Simulation summary

AlFeGe2 (P4_2/mnm, tetragonal) / r2SCAN / largest local moment 1.86 μ_B / μ_0M_s 0.33 T / unsigned degree of spin polarisation at EF 22 % / energy change from FM to the most stable non-FM ordering 52 meV per magnetic atom
GaHF4 (Imma, orthorhombic) / r2SCAN+rVV10 / calculated smallest direct gap 4.48 eV